Simulation summary

crystal & case & method & remark & result \\
\hline
(101) face of α-cristobalite (SiO₂) bearing 4.9 single silanols (≡Si–OH) per square nanometre & reaction O-H* + SnEt4 → O-SnEt3* + C2H6 (first ligand exchange), periodic cell with a 1.63 nm² cross section & RPBE//r2SCAN+rVV10 & not checked against measurements & adsorption energy prior to reaction (negative values indicate binding) 0.52 eV; E_rxn (non-interacting reactants to non-interacting products) -0.73 eV; reaction energy from separated reactants to separated products at the most favorable site found -0.70 eV; ΔE_rxn from separated reactants to products still adsorbed on the surface -0.59 eV; E_des of the gas-phase product -0.14 eV \\
hydroxylated α-Al₂O₃ substrate, (0001) face, bridging OH site density 15.3 nm⁻² & reaction O-H* + VCl4 → O-VCl3* + HCl (first ligand exchange), 1.37 nm² slab cell & HSE06-D3(BJ)//r2SCAN+rVV10 & not checked against measurements; other bonds change too & adsorption energy prior to reaction, negative for binding -2.07 eV; reaction energy with both reactants and products at infinite separation -1.10 eV; reaction energy to the adsorbed product state, referenced to the separated reactants, before desorption -1.61 eV; desorption energy of the gas-phase product 0.51 eV \\